Calculated properties

Calculations on a C atom (bonded to 2 C, and to 3 Mo of the surface; one of 2 alike) of intact adsorbed 3-hexyne on Mo(110)-(2×1) with 0.5 ML of O in threefold hollow sites (coverage 0.89 per nm²) with r2SCAN+rVV10 (remark: a bond of the surface opens) yield a smallest bond length d(C–C) of 1.41 Å, a longest C-C bond distance of 1.52 Å, a d_min(C_ads–Mo_surf) of 2.17 Å, a longest C–Mo(surf) bond length of 2.36 Å and a height along the surface normal, measured from the adsorbate-free slab's topmost heavy atom of 0.5 Å.

Calculations on a C atom (bonded to 3 C) of intact adsorbed Pt(MeCp)Me3 on bare Si(100) p(2×2) surface with tilted dimers (coverage 0.85 per nm²) with r2SCAN+rVV10 (remark: partly dissociated, with a bond stretched by over 18%; at best metastable, as a reacted form is lower) yield a smallest bond length d(C–C) of 1.37 Å, a longest C-C bond distance of 1.49 Å and a height along the surface normal, measured from the adsorbate-free slab's topmost heavy atom of 2.9 Å.

Calculations on a C atom (bonded to 3 C and Ru; one of 2 alike) of intact adsorbed Ru(EtCp)2 on bare Ru(0001) surface (coverage 0.99 per nm²) with r2SCAN+rVV10 (remark: at best metastable, as a reacted form is lower) yield a smallest bond length d(C–C) of 1.43 Å, a longest C-C bond distance of 1.50 Å, a d(C–Ru) of 2.18 Å and a height along the surface normal, measured from the adsorbate-free slab's topmost heavy atom of 5.4 Å.

With r2SCAN+rVV10, we obtain for a C atom (bonded to 2 C and S) of intact adsorbed PhSH on a-HfO2 (6.7 OH/nm²) (coverage 0.84 per nm²) (remark: one small patch, and a learned potential made the glass) a smallest bond length d(C–C) of 1.39 Å, a longest C-C bond distance of 1.40 Å, a d(C–S) of 1.77 Å and a height along the surface normal, measured from the adsorbate-free slab's topmost heavy atom of -0.1 Å.

Calculations on a C atom (in C13H17HfO; bonded to 3 C) of the adsorbed product of the step O-H* + Hf(MeCp)2Me(OMe) → O-Hf(MeCp)2(OMe)* + CH4 on hydroxylated α-Al2O3(0001), with 15.3 bridging OH per nm² (coverage 0.73 per nm²) with r2SCAN+rVV10 (remark: the product may have lower forms) yield a smallest bond length d(C–C) of 1.38 Å, a longest C-C bond distance of 1.49 Å and a height along the surface normal, measured from the adsorbate-free slab's topmost heavy atom of 4.0 Å.

Calculations on a C atom (in C5H2F6O2; bonded to 2 C and O) of reacted hexafluoroacetylacetone (enol) (turned into C6H5F6O2 (with CH3 from the slab, on Si)) on amorphous SiO2 with 4.1 Si-CH3 per nm² (coverage 0.69 per nm²) with r2SCAN+rVV10 (remark: one small patch, and a learned potential made the glass; other products may be lower) yield a smallest bond length d(C–C) of 1.34 Å, a longest C-C bond distance of 1.51 Å, a d(C–O) of 1.34 Å and a height along the surface normal, measured from the adsorbate-free slab's topmost heavy atom of -1.0 Å.

With r2SCAN+rVV10, we obtain for a C atom (in C12H13Ru; bonded to 2 C and Ru, and to Ru of the surface) of reacted (benzene)(1,3-cyclohexadiene)ruthenium (split into C12H13Ru (on Al and Ru) and H (on Ru)) on clean RuAl(110) slab (coverage 1.00 per nm²) (remark: other products may be lower) a smallest bond length d(C–C) of 1.43 Å, a longest C-C bond distance of 1.45 Å, a d(C–Ru) of 2.27 Å, a carbon–ruthenium bond distance to the surface of 2.08 Å and a height along the surface normal, measured from the adsorbate-free slab's topmost heavy atom of 1.9 Å.